r²SCAN+rVV10 predicts that the etch step (*O)2SiF2 + HF(g) → (*O)SiF3 + *OH (HF breaking the Si-O back bond; once the site has reacted with 2 HF) on bare α-quartz SiO2(0001), closed by siloxane bridges (1.44 nm² cell) has a zero-point vibrational energy (ZPVE) correction to the barrier height from the adsorbed state of -0.05 eV, a zero-point energy correction to the TS energy with respect to the isolated reactants of 0.01 eV, a ZPE correction to the reactant adsorption energy of 0.06 eV and a ΔZPE of reaction, from isolated reactants to product of 0.09 eV.

r²SCAN+rVV10 predicts that the etch step (*Ge)(*Si)Ge(OH)2 + H2O(g) → (*Si)Ge(OH)3 + *GeH (H2O breaking the Ge-Ge back bond; once the site has reacted with 1 H2O) on (2×1)-reconstructed Si0.5Ge0.5(100) surface with each dimer atom terminated by one hydrogen atom (Ge site (starting bonds O 1.79, O 1.80, Si 2.40, Ge 2.44 Å) whose 2.44 Å bond is broken, cell area 1.22 nm²) (remark: one random arrangement of the alloy) has a zero-point vibrational energy (ZPVE) correction to the barrier height from the adsorbed state of -0.17 eV, a zero-point energy correction to the TS energy with respect to the isolated reactants of -0.06 eV, a ZPE correction to the reactant adsorption energy of 0.11 eV and a ΔZPE of reaction, from isolated reactants to product of 0.00 eV.

r²SCAN+rVV10 gives the reaction C3H7* → H* + C3H6(g) (β-hydride elimination; the group's β H atom goes to a surface Ge atom that is two bonds from its site) at the two atoms of one dimer (Ge-C3H7 and Ge-H) on otherwise adsorbate-free Ge(001)-(2×1) (in-plane supercell area 2.56 nm²) a ΔE_ZPE of activation of -0.18 eV and a zero-point energy correction to the reaction energy to the separated products of -0.19 eV.

r²SCAN+rVV10 predicts that the etch step (*Si)3Si(OH) + HF(g) + HF(g) → (*Si)2SiF(OH) + *SiH + HF(g) (HF breaking the Si-Si back bond, with a second HF as the proton's relay) on OH-terminated Si(111) (one OH per top-layer Si) (A_cell = 1.15 nm²) has a zero-point vibrational energy (ZPVE) correction to the barrier height from the adsorbed state of -0.17 eV, a zero-point energy correction to the TS energy with respect to the isolated reactants of -0.01 eV, an E_coads(with ZPE) − E_coads(without ZPE) for both molecules before reaction of 0.16 eV and a ΔZPE of reaction (isolated reactants to isolated products) of 0.04 eV.